Calculated properties

| formula | symmetry | system | theory | remark | result |
|---|---|---|---|---|---|
| intermetallic HfNi7 | P-6m2, No. 187 | - | DFT-r2SCAN | doubtful | polycrystalline shear modulus in the Voigt-Reuss-Hill approximation 62.74 GPa; Young's modulus (Voigt–Reuss–Hill average) 170.4 GPa; c11 286.5 GPa; c12 166.7 GPa; c13 144.7 GPa; c33 317.8 GPa |
| Y5O7 | C2/m | +1.5% uniaxial strain along [010] | DFT-r2SCAN | - | a-axis lattice constant 10.95 Å; lattice parameter b 3.304 Å; cell length c 9.491 Å; theoretical density 5.596 g/cm^3; mean nearest-neighbour distance 2.272 Å; shortest bond length from Y to its first coordination sphere 2.211 Å |
| C14N2H6SeS | P1, No. 1 | at 4.5 GPa | ωB97X | - | calculated energy band gap 6.47 eV |
| zirconium niobium tin sulfide (Zr2NbSnS8) | P2/m, No. 10 | - | rVV10 | - | bulk modulus B 38 GPa |
| In6AgZnAu4Y4Sr2 | Imm2, No. 44 | - | HISS | - | density of electronic states g(E) within roughly 0.4 eV on either side of the Fermi level 0.291 states/eV per atom |
| In2Zn2S2Se3 | P-3m1, No. 164 | - | PET-MAD-S 1.6+D3(BJ) (machine-learned potential) | without LO-TO splitting | top zone-centre optical mode 378 1/cm |
| indium monofluoride (InF) | Fm-3m, No. 225 | - | DFT-r2SCAN | - | hole effective mass (harmonic mean over directions) 0.265 m_e |
| Ni7Ca3SiGe | R-3m, No. 166 | R-3m order with 100% unlike pairs | DFT-r2SCAN | - | ΔE_f -0.33 eV per atom |
| ordered Zr0.25Ti0.75S0.25Se1.75 | Cm, No. 8 | - | rev-vdW-DF2 | - | density of electronic states g(E) within roughly 0.4 eV on either side of the Fermi level 0.323 states/eV per atom |
| BeAl2SiN4 | I-42m | - | MS1 | - | electron effective mass 0.37 m_e |
| intermetallic TaCr8 | I4/mmm, No. 139 | - | DFT-PBEsol | - | cell volume per atom 11.9 Å³ per atom |
| ordered Ge0.5Sn0.5Se0.5Te0.5 | P63mc, No. 186 | - | DFT (LDA) | - | electron effective mass 0.30 m_e |
| Tl2SeCl4Br2 | I4/mmm, No. 139 | +3% biaxial strain in the (001) plane | DFT-HSE06 | - | calculated energy band gap 2.85 eV |
| TeSe3O8 | Pm | +1% uniaxial strain along [010] | HSE06+D3(BJ) | - | calculated energy band gap 4.80 eV |
| silver iridium iodide (Ag2IrI6) | R-3, No. 148 | - | r2SCAN+D3(BJ)-ATM | - | cell volume per atom 32.4 Å³ per atom |
| Ru2In3Pb | Pmna | - | MACE-MPA-0 (machine-learned potential) | - | ΔE_f 0.06 eV per atom |
| barium scandium aluminum oxide (Ba2ScAl3O8) | P3, No. 143 | - | DFT-HSE06 | - | cell volume per atom 15.8 Å³ per atom |
| Cd6SSe4Te | Cm, No. 8 | at 4.5 GPa | DFT-HSE06 | - | calculated energy band gap 0.00 eV |
| ordered Hg0.5Zn0.5SnSb2 | Ama2, No. 40 | - | DFT-HSE06 | - | calculated energy band gap 0.00 eV |
| SnGePb4 | Cm | -1% uniaxial strain along [010] | WC | - | calculated energy band gap 0.00 eV |
| cobalt nickel germanide (CoNi2Ge4) | R-3m, No. 166 | - | PET-OMat-S (machine-learned potential) | - | polycrystalline shear modulus in the Voigt-Reuss-Hill approximation 48.20 GPa; Young's modulus (Voigt–Reuss–Hill average) 128.8 GPa; c11 176.8 GPa; c12 128.0 GPa; c13 80.93 GPa; c33 241.9 GPa |
| erbium gallium oxide (Er3GaO) | Pm-3m, No. 221 | - | MACE-MPA-0 (machine-learned potential) | - | bulk modulus B 88 GPa |
| Tl3CdBi | P21/m | - | DFT-PBEsol | without LO-TO splitting | top zone-centre optical mode 91 1/cm |
| intermetallic Ti2WAl2 | C2/m, No. 12 | -1.2% biaxial strain in the (001) plane | DFT-HSE06 | - | calculated energy band gap 0.00 eV |